First-principles data

At the PBEsol level, La$_2$MnFeO$_6$ (P4/mmm) shows a net magnetic moment μ of 0.67 μ_B/atom.